transition-state theory on ωB97M-V//r²SCAN+rVV10 gives the reaction O-[C5H13O2Si]* + HfI4 → O-HfI3* + [C5H13O2Si]I at a full inhibitor layer of trimethoxy(propyl)silane (bound by Si(nPr)(OMe)3 + H* → SiC5H13O2* + CH4O; 2.8 per nm²), less one molecule per cell, on amorphous SiO₂ surface with an OH density of 4.1 nm⁻² (A = 1.45 nm², P = 10 Pa) (remark: not checked against measurements; one patch of a glass that a learned potential made; the slab has a lower form; with estimated vibrations) a log10 of the site-normalized net reaction rate in s⁻¹ at 150 °C, with competing channels neglected of -13.0, a log10 of the site-normalized net reaction rate in s⁻¹ at 250 °C, with competing channels neglected of -8.0 and a log10 of the site-normalized net reaction rate in s⁻¹ at 350 °C, with competing channels neglected of -5.1.
r²SCAN+rVV10 predicts that wurtzite-type AlN doped with calcium on 8.33% of the cation sites and oxygen on 8.33% of the anion sites (fully relaxed Al₄₄Ca₄N₄₄O₄ supercell, one special quasi-random structure) has an effective coordination number (ECN) of O of 3.2 and a mean O bond length of 1.883 Å.